According to r2SCAN+rVV10, barium tungsten selenide (BaWSe4) in Pnma, orthorhombic has a formation energy of -0.99 eV/atom.

According to r²SCAN, AuScGeO5 in P-1, triclinic has a formation energy of -1.89 eV/atom.